We ran r2SCAN+D3(BJ) on SnZrSSe3 (No. 8) and found that its mean density of states in a window of roughly ±0.4 eV centred on E_F is 0.189 states/eV per atom.
We ran DFT (PBEsol) on cubic Laves phase Co2Nb and found that its ΔH_f is -0.20 eV per atom. In the lab, Co2Nb (Fd-3m) shows a formation enthalpy of -13.7 kcal/mol (298 K).
We ran r2SCAN meta-GGA on cubic perovskite ZrBaO3 and found that its effective mass of electrons is 0.51 m_e.
When BaPtSnGe2 (I4mm) is calculated with DFT (PBEsol), the elastic modulus C33 is 128.3 GPa, the elastic modulus C44 is 39.21 GPa, the VRH Poisson's ratio is 0.300, the isotropic aggregate V_P is 3.918 km s⁻¹, the aggregate shear-wave velocity V_S is 2.093 km s⁻¹ and the Debye temperature from elastic constants is 245.2 K.